{"formula": "Ta7Cr", "sg": "I4/mmm", "xc": "optB86b-vdW", "volume [Å³ per atom]": 17.2}
{"formula": "TiReS4", "sg": "P-3m1", "xc": "r²SCAN+D3(BJ)", "volume [Å³ per atom]": 18.5}
{"formula": "Zn3IrHf4", "sg": "Pmmm", "xc": "DFT-PBEsol", "volume [Å³ per atom]": 17.2}
{"formula": "Au8Zn2Al", "sg": "C2/m", "case": "-3% biaxial strain in the (100) plane", "xc": "PET-OMat-S (machine-learned potential)", "volume [Å³ per atom]": 17.1}
{"formula": "BiSbP2Te6", "sg": "Cm", "case": "-4.5% biaxial strain in the (100) plane", "xc": "r²SCAN+D3(BJ)", "volume [Å³ per atom]": 29.2}
{"formula": "MoBO4", "sg": "I-4", "xc": "DFT-PBEsol", "volume [Å³ per atom]": 14.4}
{"formula": "InAlPt", "sg": "P4/nmm", "xc": "r²SCAN-L", "volume [Å³ per atom]": 19.7}
{"formula": "Cd2InVAs4", "sg": "I-4", "xc": "DFT-HSE06", "volume [Å³ per atom]": 26.3}
{"formula": "OsBaF6", "sg": "R-3m", "xc": "SevenNet-0 (machine-learned potential)", "volume [Å³ per atom]": 15.6}
{"formula": "stannite copper cadmium tin sulphide", "case": "+0.5% uniaxial strain along [110]", "xc": "PET-OMat-S (machine-learned potential)", "volume [Å³ per atom]": 21.7}
{"formula": "Zn3Hg3Se4Te2", "sg": "P3m1", "case": "+1% biaxial strain in the (0001) plane", "xc": "PET-MAD-S 1.6 (machine-learned potential)", "volume [Å³ per atom]": 28.3}
{"formula": "CoVBaP2", "sg": "I-4m2", "case": "at 1.5 GPa", "xc": "DFT-r2SCAN", "volume [Å³ per atom]": 18.9}
{"formula": "MgHg3SeTe3", "sg": "R3m", "xc": "SG4", "volume [Å³ per atom]": 32.4}
{"formula": "LiCsTeSe", "sg": "P3m1", "xc": "PET-OMat-S (machine-learned potential)", "volume [Å³ per atom]": 37.6}
{"formula": "CoLiNa2H6", "sg": "P-3m1", "xc": "MACE-MPA-0 (machine-learned potential)", "volume [Å³ per atom]": 10.5}
{"formula": "GaNi2Y", "sg": "P63/mmc", "case": "-3% biaxial strain in the (0001) plane", "xc": "PET-OMat-S (machine-learned potential)", "volume [Å³ per atom]": 15.9}